Simulation summary

At the BEEF-vdW against the same mixture level, IF3 (No. 62) (compare: mixture) shows an energy in BEEF-vdW above the mixture of its competing phases of 88 meV per atom. According to r2SCAN+rVV10, CsCoO2 (No. 19) has a volume of 17.5 Å³/atom. At the r2SCAN level, YZnSn (P3m1) shows a bulk modulus of 69 GPa. According to r2SCAN+rVV10, Tl2TiO3 (No. 62) has a bulk modulus of 34 GPa. According to PBE, Ni3Zn (No. 221) has a magnetic moment of 0.32 μB/atom. At the r2SCAN+rVV10 level, AcRuP (No. 194) shows a theoretical band gap of 0.00 eV. According to r2SCAN+U, Mn2FeCl6 (Pbcn) has a volume of 21.8 Å³/atom. According to r2SCAN+U, AgUF6 (No. 84) has a volume of 14.6 Å³/atom. At the r2SCAN level, PbPd3O6 (Cmmm) (remark: the magnetic order is undecided) shows a magnetic moment of 0.05 μB/atom. According to HSE06, CsNi2AuSe4 (No. 65) has a theoretical band gap of 1.07 eV. According to r2SCAN, W2OsB2 (No. 58) has a magnetic moment of 0.00 μB/atom. At the HSEsol level, Cs4Sb2I3Cl9 (No. 38) shows a theoretical least direct gap of 0.98 eV, a theoretical band gap with spin-orbit coupling of 0.70 eV, a density of 3.82 g/cm³ and an energy above competing phases of 32 meV/atom. According to PBE, Pt5Sn (No. 65) has a formation energy of -0.21 eV/atom. According to r2SCAN, Ta3WMoC4 (No. 160) (no spin) has a volume of 11.6 Å³/atom. According to r2SCAN, TaNiBe2B2 (No. 65) has a bulk modulus of 238 GPa. At the HSE06+D3 level, ZnGa2SiSb4 (I-42m) shows a theoretical band gap of 1.08 eV. According to r2SCAN, Co2Be3Si (I4/mmm) has a largest atomic moment of 0.64 μB, a magnetisation of 0.14 T, a size of the spin polarisation at Fermi level of 40 % and a lead of parallel spins over the best other order of 6 meV per magnetic atom. According to r2SCAN, Mg3SnTe4 (P-3m1) has a formation energy of -0.79 eV/atom. According to PBE, vacancy-ordered double perovskite Cs2TiBr6 has a volume of 37.8 Å³/atom. At the r2SCAN+rVV10 level, KRaBi (No. 216) shows a density of 5.19 g/cm³, an energy above competing phases of 42 meV/atom and a cohesive energy of 2.52 eV/atom. According to r2SCAN, NaIr(SO4)2 (No. 12) has a density of 4.61 g/cm³, an energy above competing phases of -3 meV/atom and a cohesive energy of 4.45 eV/atom. At the r2SCAN level, ScCrSi (No. 129) shows a density of 4.06 g/cm³, a cohesive energy of 4.65 eV/atom and a states at Fermi level of 0.308 per eV per atom. At the r2SCAN level, SrCa2Ti2O7 (No. 36) shows a magnetic moment of 0.00 μB/atom. At the PBE level, Mn2AlB2 MAB phase (No. 65) shows a density of 5.78 g/cm³, an energy above competing phases of -62 meV/atom, a cohesive energy of 5.21 eV/atom and a states at Fermi level of 0.39 per eV per atom. According to r2SCAN+rVV10, Ca3Mn3SnGe2 (No. 129) has a largest atomic moment of 3.95 μB, a magnetisation of 0.00 T and a lead of parallel spins over the best other order of -285 meV per magnetic atom. At the HSE06 level, Ni4TeO8 (No. 12) shows a narrowing of the HSE06 gap on aligning the spins of -0.16 eV and a HSE06 gap with parallel spins of 1.94 eV. According to r2SCAN+U, Fr2BeVF6 (No. 26) has a magnetic moment of 0.00 μB/atom. According to r2SCAN+rVV10, RbSc2F7 (No. 65) has a theoretical least direct gap of 6.57 eV. According to r2SCAN+U, CsCoCrF6 (No. 74) has a volume of 15.5 Å³/atom. At the PBE level, CeTe2 (No. 129) shows a formation energy of -1.23 eV/atom. According to PBE, SmN (No. 225) has a shear modulus of 107 GPa and a Young's modulus of 258 GPa. At the r2SCAN level, CsHg2F3 (No. 123) shows a magnetic moment of 0.00 μB/atom.